DFT results

## WSSe (Pmma)
HSE06+D3(BJ) results
remark: doubtful: it includes the strain energy of another functional's geometry
E_f: -0.81 eV/atom

## monoclinic tin tantalum oxide SnTaO3 (C2)
r2SCAN meta-GGA results
E_f: -2.38 eV/atom

## CsRbH2BrCl3 (C2)
DFT (PBEsol) results
E_f: -1.30 eV/atom

## cubic intermetallic HoIn3 (Pm-3m)
BEEF-vdW results
E_f: -0.36 eV/atom

## hexagonal lanthanum silver aluminum germanide La3AgAl3Ge2 (P-62m)
HSE06 hybrid DFT results
remark: doubtful: it includes the strain energy of another functional's geometry
E_f: -0.67 eV/atom

## rhombohedral intermetallic PtPd3Bi8 (R-3)
optB86b-vdW results
remark: doubtful: it includes the strain energy of another functional's geometry
E_f: -0.20 eV/atom

## tetragonal iron cobalt tin silicide Fe4Co2SnSi (P-4m2)
r2SCAN meta-GGA results
E_f: -0.10 eV/atom

## trigonal nickel monoselenide (NiSe) (P-3m1), freestanding sheet, 1 layer
rVV10 results
E_f: -0.13 eV/atom

## trigonal Sn3Br2I4 (P-3m1)
r2SCAN+rVV10 results
E_f: -0.86 eV/atom

## cubic Ag4TeO4S (P213)
DFT (PBEsol) results
E_f: -0.67 eV/atom

## tetragonal lanthanum zirconium titanium silicide La4ZrTi3Si4 (I-42m)
DFT (PBEsol) results
E_f: -0.60 eV/atom

## orthorhombic intermetallic ScCu2AlGa2 (Cccm)
DFT (PBEsol) results
E_f: -0.33 eV/atom

## tetragonal intermetallic Co8Sn (I4/mmm)
r2SCAN meta-GGA results
E_f: 0.07 eV/atom

## La3Al4Ge2 (C2/m)
DFT (PBEsol) results
E_f: -0.64 eV/atom

## triclinic Li6TaNb4VCo6Al6 (P1)
optB88-vdW results
remark: doubtful: it includes the strain energy of another functional's geometry
E_f: -0.20 eV/atom

## orthorhombic intermetallic Ti2NbCo3 (Imma)
DFT-LDA results
remark: doubtful: it includes the strain energy of another functional's geometry
E_f: -0.37 eV/atom

## monoclinic BiSb3Se4Te2 (Cm), freestanding sheet, 1 layer
DFT-LDA results
remark: doubtful: it includes the strain energy of another functional's geometry
E_f: -0.12 eV/atom

## monoclinic cobalt hafnium silicide Co2Hf3Si4 (C2/m)
DFT (PBEsol) results
E_f: -0.83 eV/atom

## tetragonal magnesium cadmium mercury telluride Mg2CdHgTe4 (I-4)
r2SCAN meta-GGA results
E_f: -0.71 eV/atom

## Y3Ge2Si2 (C2/m)
PET-OMat-S (machine-learned potential) results
E_f: -0.76 eV/atom

## tetragonal Cs2MgBr2Cl2 (I4/mmm)
MACE-MPA-0+D3(BJ) (machine-learned potential) results
E_f: -2.10 eV/atom

## Ag2GeTe3 (Cmc21)
HSE06 hybrid DFT results
E_f: -0.15 eV/atom

## trigonal V2CS2 (P-3m1), freestanding sheet, 1 layer
PET-OMat-S (machine-learned potential) results
remark: doubtful: it includes the strain energy of another functional's geometry
E_f: -0.78 eV/atom

## rhombohedral magnesium nickel oxide MgNiO3 (R-3)
r2SCAN+rVV10 results
E_f: -1.80 eV/atom

## orthorhombic molybdenum nickel silicide MoNi2Si3 (Pmc21)
BLYP results
E_f: -0.27 eV/atom

## monoclinic copper dibromide (CuBr2) (C2/m), freestanding sheet, 1 layer
DFT-LDA results
remark: doubtful: it includes the strain energy of another functional's geometry
E_f: -0.50 eV/atom

## orthorhombic MgPbGeSnSe4 (Imma)
r2SCAN-L results
remark: doubtful: it includes the strain energy of another functional's geometry
E_f: -0.58 eV/atom

## IrRhPt4Al8 (P2/m)
PET-OMat-S (machine-learned potential) results
E_f: -1.00 eV/atom

## rhombohedral intermetallic Ta2CrRu3 (R-3m)
SevenNet-l3i5 (machine-learned potential) results
E_f: -0.19 eV/atom

## Sn3Se2S4, freestanding sheet
PBEsol+D3(BJ) results
E_f: -0.40 eV/atom

## tetragonal rubidium hexaiodopalladate(IV) (Rb2PdI6) (I4/m)
SevenNet-0 (machine-learned potential) results
remark: doubtful
E_f: -0.92 eV/atom

## rhombohedral potassium rhodium fluoride KRhF6 (R-3)
SevenNet-l3i5 (machine-learned potential) results
E_f: -1.89 eV/atom